compound & symmetry & system & method & remark & work function [eV] \\
\hline
Zr$_3$Al$_2$O & P4$_1$32 & (001) surface plane, 3.7-Å-thick slab & DFT-r2SCAN & - & 3.37 \\
Zr$_3$Fe$_2$Au & - & slab model of the (101) surface, ≈9-Å-thick layer with the outermost Fe substituted by Co, indices in the ordered crystal's lattice basis & DFT-r2SCAN & doubtful & 3.87 \\
ThAsS & P4/nmm & (101) surface plane, 3.6-Å-thick slab & DFT-HSE06 & - & 3.67 \\
Fe$_5$Co$_6$Si & Immm & (001) surface plane, 11.8-Å-thick slab & HSE12s & - & 4.91 \\
Hf$_2$ZrCo$_3$ & P4/mmm & (110) surface plane, 4.4-Å-thick slab & DFT-HSE06 & doubtful & 4.02 \\
La$_3$Pd & - & slab model of the (100) surface, ~7 Å thick, outermost La replaced by Y & vdW-DF-cx & - & 2.34 \\
YSc$_4$Ir$_5$ & P4/mmm & (101) surface plane, 9.5-Å-thick slab & N12 & doubtful & 3.12 \\
AgTeSe$_4$ & P2/c & (110) surface plane, 11.9-Å-thick slab & DFT-PBEsol & - & 4.89 \\
Ta$_4$Nb & I4/m & (001) surface plane, 6.6-Å-thick slab & DFT-PBEsol & - & 3.90 \\
Sn2Se3 & R-3c & (10-11) surface, 8.7 Å film & N12-SX & doubtful: this k-mesh is coarse for a metal & 5.08 \\
ZrAu2Al2 & - & (100) film, about 8 Å thick, with Sn for the outermost Al & DFT-HSE06 & - & 4.68 \\
CeCuOTe & P4/nmm & (100) surface plane, 4.0-Å-thick slab & DFT-PBEsol & - & 3.36 \\
YB$_2$C$_2$ & I4/mcm & (101) surface plane, 6.4-Å-thick slab & r2SCAN+D3(BJ) & - & 3.03 \\
LaAu$_2$Zn$_2$ & I4/mmm & (100) surface plane, 4.1-Å-thick slab & DFT-PBEsol & - & 3.87 \\
Mo3VSe7Te & Cm & sheet, 1 layer & r2SCAN+D3(BJ) & doubtful & 5.57 \\
Hf$_2$Rh$_2$In & P4/mbm & (100) surface plane, 11.3-Å-thick slab & BLYP & - & 3.07 \\
ScIn2GaN4 & C2/m & (010) surface, 8.0 Å film & DFT-PBEsol & - & 4.34 \\
Pt$_6$Cu$_5$Sb & Immm & (001) surface plane, 5.9-Å-thick slab & DFT-r2SCAN & - & 5.14 \\
Ta$_2$NbRu$_2$Cu & - & slab model of the (110) surface, ~8 Å thick, outermost Ru replaced by Ni & DFT-r2SCAN & - & 4.03 \\
Sc6As2S & C2/m & (110) surface, 10.6 Å film & DFT-PBEsol & - & 3.41 \\
NiSnSb$_2$ & P3m1 & (11-20) surface plane, 4.1-Å-thick slab & mBEEF & - & 4.81 \\
ZrIn$_2$ & - & slab model of the (001) surface, ~14 Å thick, outermost In replaced by Sn & DFT-HSE06 & - & 3.78 \\
SnZnS$_2$ & P6$_3$mc & atomically thin sheet, 4-layer-thick film & r2SCAN+rVV10 & doubtful & 3.38 \\
TaPt$_2$ & I4/mmm & (110) surface plane, 11.9-Å-thick slab & r2SCAN+SOC & - & 4.98 \\
CuZn2Al & - & (100) film, about 9 Å thick (on the ordered crystal's own axes) & PBEsol+D3(BJ) & - & 4.51 \\
Sc$_2$IrCo & Fm-3m & (110) surface plane, 6.7-Å-thick slab & DFT-HSE06 & doubtful & 4.10 \\
HfNbCSn & - & slab model of the (10-10) surface, ~8 Å thick, outermost Sn replaced by Pb & DFT-r2SCAN & - & 3.75 \\
Ti3V2N4 & C2/m & (001) surface, 6.2 Å film & DFT-PBEsol & - & 3.79 \\
Ag$_2$Al$_3$ & R-3m & (10-11) surface plane, 5.1-Å-thick slab & DFT-PBEsol & - & 4.34 \\
La$_2$PdAl$_6$ & P-3m1 & (10-10) surface plane, 21.0-Å-thick slab & r2SCAN+SOC & - & 3.03 \\
Y$_8$FeGa$_2$ & C2/m & (110) surface plane, 14.3-Å-thick slab & r2SCAN+rVV10 & - & 3.21 \\
CoPt2Al4 & R-3m & (0001) surface, 13.5 Å film & HSEsol+SOC & doubtful & 4.45 \\